First-principles data

With HSE12s, we obtain for AlCu₃Ti₂ in #65 (remark: doubtful: it relaxed to a cell whose proportions differ from the given one's by over 8%) a density of states within about 0.2 eV of the Fermi level of 0.421 states/eV per atom, a spin polarisation near the Fermi level of 7.77 % and a largest spin moment on one atom of 1.105 μB.

With HSE06 hybrid DFT, we obtain for AlRu₂Y₃ in #123 a density of states within about 0.2 eV of the Fermi level of 0.430 states/eV per atom, a shear modulus (Hill average) of 50.82 GPa, a Young's modulus (Hill average) of 129.1 GPa, an elastic constant C11 of 177.2 GPa, an elastic constant C12 of 57.84 GPa and an elastic constant C13 of 62.72 GPa.

Calculations on ruthenium monosilicide in #129 with GW (G₀W₀@PBEsol) yield a density of states within about 0.2 eV of the Fermi level of 0.404 states/eV per atom and a mean Fermi velocity of 4.524 10⁵ m/s.

With DFT (PBEsol), we obtain for RuWV₄ in #123 a density of states within about 0.2 eV of the Fermi level of 0.572 states/eV per atom.

Calculations on MoReSe₄ in #65 with rMS-RPBEl yield a density of states within about 0.2 eV of the Fermi level of 0.578 states/eV per atom.

With HSE06 hybrid DFT, we obtain for GaAu₃Mg₄ in #166 a density of states within about 0.2 eV of the Fermi level of 0.243 states/eV per atom.

With r2SCAN meta-GGA, we obtain for ZnCuO₂ in #156 a density of states within about 0.2 eV of the Fermi level of 0.665 states/eV per atom and a mean Fermi velocity of 2.213 10⁵ m/s.

With r2SCAN meta-GGA, we obtain for PbRuSr₂O₆ in #123 a density of states within about 0.2 eV of the Fermi level of 0.166 states/eV per atom, a spin polarisation near the Fermi level of -33.35 % and a largest spin moment on one atom of 1.544 μB.

Calculations on V₂NbP in #63 (-2% biaxial strain in the (001) plane) with optPBE-vdW yield a density of states within about 0.2 eV of the Fermi level of 0.588 states/eV per atom.

With r2SCAN+rVV10, we obtain for Bi₂Ga₂In₂AsSb in #5 a density of states within about 0.2 eV of the Fermi level of 0.036 states/eV per atom.

With MGGAC, we obtain for Nb2GaC MAX phase in P63/mmc (+0.8% uniaxial strain along [11-20]) a density of states within about 0.2 eV of the Fermi level of 0.417 states/eV per atom.

Calculations on iridium(VI) oxide in #167 (-1% biaxial strain in the (11-20) plane) with DFT (PBEsol) yield a density of states within about 0.2 eV of the Fermi level of 0.455 states/eV per atom, an energy relative to the unstrained cell of 2.300 meV/atom and a mean in-plane stress, positive in tension of -3.093 GPa.

Calculations on Y₂NP in #129 (at 2 GPa) with TM yield a density of states within about 0.2 eV of the Fermi level of 0.094 states/eV per atom.

With rSCAN, we obtain for L10 AgAu in #123 a density of states within about 0.2 eV of the Fermi level of 0.282 states/eV per atom and a mean Fermi velocity of 12.89 10⁵ m/s.

With DFT (PBEsol), we obtain for Ga₂Ti₂Fe in #127 (+3% biaxial strain in the (001) plane, other dimensions held) a density of states within about 0.2 eV of the Fermi level of 0.706 states/eV per atom, a spin polarisation near the Fermi level of 1.31 %, a largest spin moment on one atom of 1.938 μB and a mean in-plane stress, positive in tension of 8.026 GPa.

With LAK, we obtain for ScLaCd₆ in #123 a density of states within about 0.2 eV of the Fermi level of 0.367 states/eV per atom.